First-principles data

We ran PBEsol on HSE06 geometries on Be on C's site next to interstitial C in C in Fd-3m (charge -1, spin 1/2, about C1 symmetry, nucleus: C with 2 C at 1.25 to 1.34 Å and 1 Be at 1.59 Å, part of the defect and with the most spin) (remark: this charge is never the stable one) and found that its isotropic ¹³C hyperfine coupling constant is 96.0 MHz, its ¹³C anisotropic hyperfine parameter b (A∥ = a + 2b) is 64.2 MHz and its Voronoi spin population of the atom is 0.552 electrons. When Ti on Si's site next to interstitial F in 4H-SiC in P63mc (4H polytype, charge 0, spin 1/2, on the quasi-cubic site of Si, about Cs symmetry, nucleus: C with 4 Si at 1.86 to 1.89 Å, 3.89 Å from the atom with the most spin, mean of 2 alike) is calculated with DD-PBE0 on HSE06 geometries (remark: this charge is never the stable one), the isotropic ¹³C hyperfine coupling constant is 13.4 MHz, the ¹³C anisotropic hyperfine parameter b (A∥ = a + 2b) is 0.96 MHz and the Voronoi spin population of the atom is 0.010 electrons.